Computed values

AgRb₅As₂ in R3̄m, No. 166 / r2SCAN+rVV10+SOC / hole mass (harmonic mean over directions): 1.211 m_e